Computed values

r2SCAN predicts that amorphous 51.5ZnO–24.7GeO2–20.6WO3–3.1In2O3 (mol%) (remark: a learned potential made the glass) has a static dielectric constant of 11.1.
r2SCAN predicts that a-Si0.55Al0.45O0.744N0.687 (remark: a learned potential made the glass) has a static dielectric constant of 8.08.
r2SCAN predicts that amorphous Pb50Zr50 oxide (remark: a learned potential made the glass) has a static dielectric constant of 22.2.
r2SCAN gives a-Ge20Se41Te39 (remark: a learned potential made the glass) a static dielectric constant of 13.8.
r2SCAN gives amorphous Sb40S50Se10 (remark: a learned potential made the glass) a static dielectric constant of 23.3.
r2SCAN gives amorphous 40.8Al2O3–43.7HfO2–15.5TiO2 (mol%) (remark: a learned potential made the glass) a static dielectric constant of 13.6.
r2SCAN gives amorphous 59.3HfO2–34.9TiO2–5.8Bi2O3 (mol%) (remark: a learned potential made the glass) a static dielectric constant of 22.5.
r2SCAN gives a-Si0.5B0.22Mg0.18Al0.1O1.207N0.302 (remark: a learned potential made the glass) a static dielectric constant of 6.19.
r2SCAN predicts that amorphous 50ZnO–22GeO2–17WO3–11SiO2 (mol%) (remark: a learned potential made the glass) has a static dielectric constant of 10.8.
r2SCAN predicts that a-Sb32Ge6Se62 (remark: a learned potential made the glass) has a static dielectric constant of 20.2.
r2SCAN predicts that amorphous B42Si33Y25 oxynitride with 20% N (remark: a learned potential made the glass) has a static dielectric constant of 8.14.
r2SCAN gives a-Al0.47B0.34Si0.19O1.478N0.078 (remark: a learned potential made the glass) a static dielectric constant of 6.37.
r2SCAN gives a-SiO0.687N0.875 (remark: a learned potential made the glass) a static dielectric constant of 6.70.
r2SCAN predicts that amorphous Si50K28P22 oxide (remark: a learned potential made the glass) has a static dielectric constant of 5.03.
r2SCAN gives amorphous Ta86Ba14 oxide (remark: a learned potential made the glass) a static dielectric constant of 19.3.
r2SCAN predicts that amorphous 72.3ZnO–21.3WO3–6.4In2O3 (mol%) (remark: a learned potential made the glass) has a static dielectric constant of 13.5.
r2SCAN predicts that amorphous 78.8SnO2–21.2Ga2O3 (mol%) (remark: a learned potential made the glass) has a static dielectric constant of 15.0.
r2SCAN gives a-As50Te30Se20 (remark: a learned potential made the glass) a static dielectric constant of 15.6.
r2SCAN predicts that a-Ge41Se59 (remark: a learned potential made the glass) has a static dielectric constant of 13.6.
r2SCAN predicts that a-SiO1.063N0.624 (remark: a learned potential made the glass) has a static dielectric constant of 5.67.
r2SCAN predicts that amorphous 53SiO2–47GeO2 (mol%) (remark: a learned potential made the glass) has a static dielectric constant of 4.36.
r2SCAN gives amorphous 90.5Ga2O3–9.5WO3 (mol%) (remark: a learned potential made the glass) a static dielectric constant of 11.2.
r2SCAN predicts that a-C49Si43H8 (ρ = 2.507 g/cm³) (remark: a learned potential made the glass) has a static dielectric constant of 10.4.
r2SCAN predicts that amorphous Si69B31 oxide (remark: a learned potential made the glass) has a static dielectric constant of 3.66.
r2SCAN predicts that a-Sb42As11Se47 (remark: a learned potential made the glass) has a static dielectric constant of 27.5.
r2SCAN predicts that a-Sb40Ag10Se50 (remark: a learned potential made the glass) has a static dielectric constant of 30.6.
r2SCAN predicts that amorphous Ga30Si30W20Zn20 oxide (remark: a learned potential made the glass) has a static dielectric constant of 7.18.
r2SCAN predicts that a-Si0.6Y0.4O1.035N0.51 (remark: a learned potential made the glass) has a static dielectric constant of 11.0.
r2SCAN gives amorphous Ge10Se90 (remark: a learned potential made the glass) a static dielectric constant of 7.80.
r2SCAN predicts that amorphous Si58B22Al20 oxide (remark: a learned potential made the glass) has a static dielectric constant of 4.09.
r2SCAN predicts that amorphous 88.9SiO2–11.1K2O (mol%) (remark: a learned potential made the glass) has a static dielectric constant of 5.22.
r2SCAN gives amorphous 40.8B2O3–25.4GeO2–25.4SiO2–8.5ZnO (mol%) (remark: a learned potential made the glass) a static dielectric constant of 4.29.